Rb2Ag2HfSe4 (space group C222, #21)
functional: r²SCAN+rVV10
electron density of states mass: 0.35 m_e
effective density of conduction states at 300 K: 5.3e+18 per cm³
distance to the next conduction band: 0.76 eV
hole mass: 0.89 m_e
hole density of states mass: 2.8 m_e
effective density of valence states at 300 K: 1.1e+20 per cm³

C3H3CsN2O3S (space group P21/c, #14)
functional: r²SCAN+rVV10
electron density of states mass: 4.9 m_e
effective density of conduction states at 300 K: 2.7e+20 per cm³
distance to the next conduction band: 0.11 eV
hole density of states mass: 25 m_e
effective density of valence states at 300 K: 3.1e+21 per cm³
distance to the next valence band: 0.00 eV

Na3LiAt4 (space group Cmmm, #65)
functional: r²SCAN+rVV10
electron density of states mass: 0.21 m_e
effective density of conduction states at 300 K: 2.4e+18 per cm³
distance to the next conduction band: 1.17 eV
hole mass: 1.4 m_e
hole density of states mass: 4.2 m_e
effective density of valence states at 300 K: 2.1e+20 per cm³

strontium vanadate fluorapatite (Sr5V3O12F)
functional: r²SCAN
electron density of states mass: 20 m_e
effective density of conduction states at 300 K: 2.2e+21 per cm³
distance to the next conduction band: 0.00 eV
hole mass: 34 m_e
hole density of states mass: 18 m_e
effective density of valence states at 300 K: 2e+21 per cm³

Cu7V6O19 (space group P-1, #2)
functional: r²SCAN+U
electron density of states mass: 8.9 m_e
effective density of conduction states at 300 K: 6.7e+20 per cm³
distance to the next conduction band of its spin: 0.28 eV
distance to the conduction bottom of the other spin: 0.01 eV
hole mass: 9.1 m_e
hole density of states mass: 7.4 m_e

CsMnH3 (space group P63/mmc)
functional: r²SCAN
electron density of states mass: 1.1 m_e
effective density of conduction states at 300 K: 3e+19 per cm³
distance to the next conduction band of its spin: 0.34 eV
hole mass: 5.3 m_e
hole density of states mass: 6.7 m_e
effective density of valence states at 300 K: 4.4e+20 per cm³

MgBe2N2 (space group P-3m1, #164)
functional: r²SCAN
electron density of states mass: 2.2 m_e
effective density of conduction states at 300 K: 8.1e+19 per cm³
distance to the next conduction band: 2.07 eV
hole mass: 1.3 m_e
hole density of states mass: 2.3 m_e
effective density of valence states at 300 K: 8.8e+19 per cm³

C18H13FO2 (space group P21, #4)
functional: r²SCAN+rVV10
electron density of states mass: 9.1 m_e
effective density of conduction states at 300 K: 6.9e+20 per cm³
distance to the next conduction band: 0.00 eV
hole mass: 3.3 m_e
hole density of states mass: 3.5 m_e
effective density of valence states at 300 K: 1.7e+20 per cm³

HgPtTeO6 (space group P-31c, #163)
functional: r²SCAN
electron density of states mass: 0.31 m_e
effective density of conduction states at 300 K: 4.3e+18 per cm³
distance to the next conduction band: 1.94 eV
hole mass: 3.4 m_e
hole density of states mass: 9.9 m_e
effective density of valence states at 300 K: 7.8e+20 per cm³

AmTe2O5Br (space group I4/mmm, #139)
functional: r²SCAN+rVV10
electron density of states mass: 8.1 m_e
effective density of conduction states at 300 K: 5.8e+20 per cm³
distance to the next conduction band of its spin: 1.63 eV
hole mass: 2.9 m_e
hole density of states mass: 7.1 m_e
effective density of valence states at 300 K: 4.7e+20 per cm³

Cs3Ca2PaTe6 (space group C2/m)
functional: r²SCAN+rVV10
electron density of states mass: 23 m_e
effective density of conduction states at 300 K: 2.8e+21 per cm³
distance to the next conduction band: 0.13 eV
hole mass: 2.3 m_e
hole density of states mass: 4.5 m_e
effective density of valence states at 300 K: 2.4e+20 per cm³

CsRb3Mg2Pb2 (space group Pm, #6)
functional: r²SCAN
electron density of states mass: 0.12 m_e
effective density of conduction states at 300 K: 1.1e+18 per cm³
distance to the next conduction band: 0.28 eV
hole mass: 1.7 m_e
hole density of states mass: 2.8 m_e
effective density of valence states at 300 K: 1.2e+20 per cm³

CaSn(PO4)2 (space group C2/c)
functional: r²SCAN
electron density of states mass: 0.70 m_e
effective density of conduction states at 300 K: 1.5e+19 per cm³
distance to the next conduction band: 0.50 eV
hole mass: 2.4 m_e
hole density of states mass: 2.6 m_e
effective density of valence states at 300 K: 1.1e+20 per cm³

Na3NbOF6 (space group P212121, #19)
functional: r²SCAN
electron density of states mass: 46 m_e
effective density of conduction states at 300 K: 7.7e+21 per cm³
distance to the next conduction band: 0.00 eV
hole mass: 29 m_e
hole density of states mass: 23 m_e
effective density of valence states at 300 K: 2.8e+21 per cm³

KAc2AlO5 (space group I4/mcm)
functional: r²SCAN
electron density of states mass: 0.47 m_e
effective density of conduction states at 300 K: 8.1e+18 per cm³
distance to the next conduction band: 0.28 eV
hole mass: 1.2 m_e
hole density of states mass: 5.0 m_e
effective density of valence states at 300 K: 2.8e+20 per cm³

silver(III) fluoride (space group Pnma, #62)
functional: r²SCAN
electron density of states mass: 4.5 m_e
effective density of conduction states at 300 K: 2.4e+20 per cm³
distance to the next conduction band of its spin: 0.00 eV
hole mass: 0.60 m_e
hole density of states mass: 3.5 m_e
effective density of valence states at 300 K: 1.7e+20 per cm³

C13H20O6S (space group P-1, #2)
functional: r²SCAN+rVV10
electron density of states mass: 14 m_e
effective density of conduction states at 300 K: 1.3e+21 per cm³
distance to the next conduction band: 0.00 eV
hole density of states mass: 21 m_e
effective density of valence states at 300 K: 2.4e+21 per cm³
distance to the next valence band: 0.00 eV

KNa2P (space group Pmmn, #59)
functional: r²SCAN+rVV10
electron density of states mass: 0.16 m_e
effective density of conduction states at 300 K: 1.6e+18 per cm³
distance to the next conduction band: 0.70 eV
hole mass: 1.5 m_e
hole density of states mass: 4.7 m_e
effective density of valence states at 300 K: 2.6e+20 per cm³

Ga2AsSe4 (space group P4/nnc, #126)
functional: r²SCAN+rVV10
electron density of states mass: 1.3 m_e
effective density of conduction states at 300 K: 3.6e+19 per cm³
distance to the next conduction band: 0.00 eV
hole mass: 0.91 m_e
hole density of states mass: 2.0 m_e
effective density of valence states at 300 K: 7.2e+19 per cm³

Na2NiTeO6 (space group P-31c, #163)
functional: r²SCAN+U
electron density of states mass: 4.9 m_e
effective density of conduction states at 300 K: 2.7e+20 per cm³
distance to the next conduction band: 0.01 eV
hole mass: 9.3 m_e
hole density of states mass: 13 m_e
effective density of valence states at 300 K: 1.1e+21 per cm³

CrI2·2H2O (space group C2/m, #12)
functional: r²SCAN+U+rVV10
electron density of states mass: 1.9 m_e
effective density of conduction states at 300 K: 6.7e+19 per cm³
distance to the next conduction band of its spin: 3.24 eV
distance to the conduction bottom of the other spin: 1.79 eV
hole mass: 1.3 m_e
hole density of states mass: 4.1 m_e

YNbON2 (space group P1)
functional: r²SCAN
electron density of states mass: 1.7 m_e
effective density of conduction states at 300 K: 5.3e+19 per cm³
distance to the next conduction band: 0.00 eV
hole mass: 1.6 m_e
hole density of states mass: 1.9 m_e
effective density of valence states at 300 K: 6.4e+19 per cm³

Sr2MgHfS5 (space group Cmc21, #36)
functional: r²SCAN
electron density of states mass: 1.0 m_e
effective density of conduction states at 300 K: 2.6e+19 per cm³
distance to the next conduction band: 0.15 eV
hole mass: 0.93 m_e
hole density of states mass: 1.1 m_e
effective density of valence states at 300 K: 2.7e+19 per cm³

Na3Mg2FeO6 (space group C2/m)
functional: r²SCAN+U
electron density of states mass: 3.2 m_e
effective density of conduction states at 300 K: 1.5e+20 per cm³
distance to the next conduction band of its spin: 0.16 eV
distance to the conduction bottom of the other spin: 0.77 eV
hole mass: 3.1 m_e
hole density of states mass: 3.9 m_e